orthorhombic NiScP (Pnma)
functional: r2SCAN
reflectivity for light of wavelength 450 nm: 47 %
reflectivity for light of wavelength 550 nm: 49 %
reflectivity for light of wavelength 633 nm: 52 %
reflectivity for light of wavelength 650 nm: 52 %

tetragonal Sn4Au3ScSr2 (P-4m2)
functional: r2SCAN
minimum Au–Sn interatomic distance: 2.71 Å
minimum Sc–Sn interatomic distance: 2.87 Å
minimum Sr–Au interatomic distance: 3.48 Å

tetragonal IrTiCrO6 (P4_2nm)
functional: r²SCAN+U
saturation magnetization: 0.13 T

rhombohedral Ta3Ti4HfN8 (R-3m)
functional: r2SCAN
orbital-resolved DOS at EF for Hf 5d (eV⁻¹ per Hf atom): 0.31
orbital-resolved DOS at EF for Ti 3d (eV⁻¹ per Ti atom): 0.91
orbital-resolved DOS at EF for Ta 5d (eV⁻¹ per Ta atom): 0.61
orbital-resolved DOS at EF for N 2p (eV⁻¹ per N atom): 0.12